Computed values

We ran HSE06 on defect complex of an oxygen vacancy and an added hydrogen atom near the a-Al2O3/a-InGaZn4O7 heterointerface (a-InGaZn4O7 side of interface 2, d = 0.2 Å) (remark: one site in one model; one charge is only metastable; the passivant doesn't stay bonded at the defect; includes a wider rearrangement of the stack; this method missed its lab check) and found that its +3/+1 CTL referenced to the VBM of amorphous InGaZn4O7 is 2.48 eV.
We ran HISS on complex of one oxygen vacancy and 2 hydrogen atoms near the a-HfO2/a-InGaZn4O7 interface (a-HfO2 side of interface 1, d = 1.0 Å) (remark: one site in one model; one charge is only metastable; the passivant doesn't stay bonded at the defect; the defect moves or rebonds away from this site; a nearby site is lower; a lower state of another sort isn't counted; its depth differs with its charge; the same calculation in HSE06 missed its lab check) and found that its +4/+2 CTL referenced to the VBM of amorphous InGaZn4O7 is 4.17 eV.